First-principles data

[DD-PBE0 on HSE06 geometries] c-BN, point defect B_N, charge +3, spin 1/2, about C1 symmetry, nucleus: B with 3 N at 1.48 to 1.60 Å and 1 B at 1.67 Å, 1.67 Å from the atom with the most spin (remark: this charge is never the stable one): isotropic hyperfine parameter a for ¹¹B = 36.1 MHz, b(¹¹B) (A∥ = a + 2b) = 12.4 MHz, spin-up minus spin-down electron count in the atom's Voronoi cell = 0.126 electrons